Computed values

Within r²SCAN, strontianite (SrCO$_3$) (Pnma, orthorhombic) is found to have a rms displacement along one axis at 298 K (Sr) of 0.087 Å, a rms displacement along one axis at 298 K (C) of 0.086 Å and a rms displacement along one axis at 298 K (O) of 0.106 Å. Within HSE06 + SOC, p-type carriers in monoclinic Ba$_2$SrCa$_3$Te$_6$ (C2/m, monoclinic) is found to have a Seebeck coefficient at 600 K (doping 1e+18 per cm³) of 545 μV/K, a Seebeck coefficient at 600 K (doping 1e+19 per cm³) of 349 μV/K, a Seebeck coefficient at 600 K (doping 1e+20 per cm³) of 169 μV/K and a Seebeck coefficient at 600 K (doping 1e+21 per cm³) of 47 μV/K.